DFT results

r2SCAN-D4//ωB97X-D3(BJ) run on ionizing collision of an electron with a free SbFBr2 molecule producing SbBr2 + F⁺ + 2e (remark: not checked against measurements) finished: thermochemical threshold energy at 0 K = 22.07 eV
B2GP-PLYP-D3(BJ)//ωB97X-D3(BJ) run on W(CO)3⁻ + CO channel of dissociative attachment to W(CO)4 in the gas phase (remark: not checked against measurements) finished: thermochemical threshold energy at 0 K = 0.13 eV
ωB97M-V//ωB97X-D3(BJ) run on gas-phase DEA channel AlH2(CF3) + e⁻ → AlH2 + CF3⁻ (remark: not checked against measurements) finished: thermochemical threshold energy at 0 K = 1.68 eV
PBE0-D3(BJ)//ωB97X-D3(BJ) run on loss of F⁻ from FeOF on gas-phase electron attachment to leave neutral FeO (remark: not checked against measurements; a ground state's spin is unsure) finished: thermochemical threshold energy at 0 K = 1.68 eV
B2GP-PLYP-D3(BJ)//ωB97X-D3(BJ) run on the gas-phase dissociative ionization e⁻ + MoOCl(NH2) → MoOCl + NH2⁺ + 2 e⁻ (remark: not checked against measurements; a ground state's spin is unsure) finished: thermochemical threshold energy at 0 K = 14.82 eV
PBE0-D3(BJ)//ωB97X-D3(BJ) run on gas-phase dissociative ionization e⁻ + HiPr-amd → CH3CHNHC(CH3)NCH(CH3)2⁺ + CH3 + 2 e⁻, parent molecule: N,N'-diisopropylacetamidine finished: thermochemical threshold energy at 0 K = 8.93 eV
PBE0-D3(BJ)//ωB97X-D3(BJ) run on electron-impact ion-pair formation from gas-phase SnH2Br2 giving SnHBr2⁺ and H⁻ (remark: not checked against measurements) finished: thermochemical threshold energy at 0 K = 10.22 eV
ωB97M-V//ωB97X-D3(BJ) run on Mg(CF3)⁻ + CF3 channel of dissociative attachment to Mg(CF3)2 in the gas phase (remark: not checked against measurements) finished: thermochemical threshold energy at 0 K = 1.26 eV
CCSD(T)//ωB97X-D3(BJ) run on dissociative ionization of gaseous BiS by electron impact to form Bi⁺ + S + 2 e⁻ (remark: not checked against measurements; an atom's spin-orbit lowering may be too small) finished: thermochemical threshold energy at 0 K = 10.47 eV
r2SCAN-D4//ωB97X-D3(BJ) run on gas-phase dissociative electron attachment e⁻ + SbH2(NHMe) → SbH2⁻ + NHMe (remark: not checked against measurements) finished: thermochemical threshold energy at 0 K = 0.80 eV
ωB97M-V//ωB97X-D3(BJ) run on the gas-phase dissociative ionization e⁻ + BCl2(OSiH3) → BCl2⁺ + SiH3O + 2 e⁻ (remark: not checked against measurements) finished: thermochemical threshold energy at 0 K = 13.66 eV
r2SCAN-D4//ωB97X-D3(BJ) run on gas-phase dissociative ionization e⁻ + ZrF4(NCMe) → ZrF3(NCMe) + F⁺ + 2 e⁻, NCMe: acetonitrile (remark: not checked against measurements) finished: thermochemical threshold energy at 0 K = 24.19 eV
PBE0-D3(BJ)//ωB97X-D3(BJ) run on the gas-phase dissociative ionization e⁻ + PO2Cl → POCl + O⁺ + 2 e⁻ (remark: not checked against measurements) finished: thermochemical threshold energy at 0 K = 18.66 eV
PBE0-D3(BJ)//ωB97X-D3(BJ) run on gas-phase dissociative ionization e⁻ + SnCl4(OMe2) → SnCl4⁺ + Me2O + 2 e⁻ (remark: not checked against measurements) finished: thermochemical threshold energy at 0 K = 11.40 eV
ωB97M-V//ωB97X-D3(BJ) run on gas-phase dissociative ionization e⁻ + CuH(acac) → CuH⁺ + acac + 2 e⁻, acac: acetylacetonato (remark: not checked against measurements) finished: thermochemical threshold energy at 0 K = 11.89 eV
r2SCAN-D4//ωB97X-D3(BJ) run on the gas-phase dissociative electron attachment e⁻ + CFCl2 → CCl2 + F⁻ (remark: not checked against measurements) finished: thermochemical threshold energy at 0 K = 1.11 eV
ωB97M-V//ωB97X-D3(BJ) run on the gas-phase ion-pair formation e⁻ + Hf(NCO)4 → Hf(NCO)3⁺ + NCO⁻ + e⁻ (remark: not checked against measurements) finished: thermochemical threshold energy at 0 K = 9.23 eV
PBE0-D3(BJ)//ωB97X-D3(BJ) run on gas-phase ion-pair formation e⁻ + MnCp → Mn⁺ + Cp⁻ + e⁻ (remark: not checked against measurements) finished: thermochemical threshold energy at 0 K = 7.99 eV
r2SCAN-D4//ωB97X-D3(BJ) run on the gas-phase dissociative electron attachment e⁻ + Mo(EtCp)(CO)2(NO) → Mo(EtCp)(CO)2⁻ + NO (remark: not checked against measurements) finished: thermochemical threshold energy at 0 K = 2.15 eV
B2GP-PLYP-D3(BJ)//ωB97X-D3(BJ) run on dissociative electron attachment to gas-phase IrOF4 yielding IrOF3⁻ + F (remark: not checked against measurements; a ground state's spin is unsure) finished: thermochemical threshold energy at 0 K = -1.37 eV
PBE0-D3(BJ)//ωB97X-D3(BJ) run on gas-phase dissociative electron attachment e⁻ + Pt(MeCp)Me3 → PtMe3 + MeCp⁻ (remark: not checked against measurements) finished: thermochemical threshold energy at 0 K = 1.60 eV
CCSD(T)//ωB97X-D3(BJ) run on dissociative electron attachment to gas-phase CHFBr yielding CFBr⁻ + H (remark: not checked against measurements) finished: thermochemical threshold energy at 0 K = 1.93 eV
ωB97M-V//ωB97X-D3(BJ) run on gas-phase dissociative ionization e⁻ + InMe2 → InMe + CH3⁺ + 2 e⁻ (remark: not checked against measurements) finished: thermochemical threshold energy at 0 K = 10.85 eV
ωB97M-V//ωB97X-D3(BJ) run on loss of F⁻ from RuHF on gas-phase electron attachment to leave neutral RuH (remark: not checked against measurements; a ground state's spin is unsure) finished: thermochemical threshold energy at 0 K = 1.03 eV
B2GP-PLYP-D3(BJ)//ωB97X-D3(BJ) run on gas-phase ion-pair formation e⁻ + GeMe3(NMe2) → GeMe2(NMe2)⁺ + CH3⁻ + e⁻ (remark: not checked against measurements) finished: thermochemical threshold energy at 0 K = 8.92 eV
PBE0-D3(BJ)//ωB97X-D3(BJ) run on MnH(CO)3⁻ + CO⁺ ion-pair channel of gas-phase MnH(CO)4 under electron impact (remark: not checked against measurements; the double hybrid and the other functionals disagree) finished: thermochemical threshold energy at 0 K = 13.75 eV
r2SCAN-D4//ωB97X-D3(BJ) run on electron-impact ion-pair formation from gas-phase SiHBr giving SiH⁺ and Br⁻ (remark: not checked against measurements) finished: thermochemical threshold energy at 0 K = 8.65 eV
r2SCAN-D4//ωB97X-D3(BJ) run on electron-impact ion-pair formation from gas-phase HNO giving NO⁺ and H⁻ (remark: not checked against measurements) finished: thermochemical threshold energy at 0 K = 10.79 eV
CCSD(T)//ωB97X-D3(BJ) run on the gas-phase dissociative electron attachment e⁻ + SbOF → SbO + F⁻ (remark: not checked against measurements) finished: thermochemical threshold energy at 0 K = 1.36 eV
PBE0-D3(BJ)//ωB97X-D3(BJ) run on gas-phase ion-pair formation e⁻ + BMe(OH) → BMe⁺ + OH⁻ + e⁻ (remark: not checked against measurements) finished: thermochemical threshold energy at 0 K = 12.32 eV
ωB97M-V//ωB97X-D3(BJ) run on gas-phase dissociative ionization e⁻ + MnCp → Mn + Cp⁺ + 2 e⁻ (remark: not checked against measurements; unsure, as CCSD(T) disagrees) finished: thermochemical threshold energy at 0 K = 10.50 eV
ωB97M-V//ωB97X-D3(BJ) run on the gas-phase dissociative electron attachment e⁻ + PH2Cl → PH2⁻ + Cl (remark: not checked against measurements) finished: thermochemical threshold energy at 0 K = 2.15 eV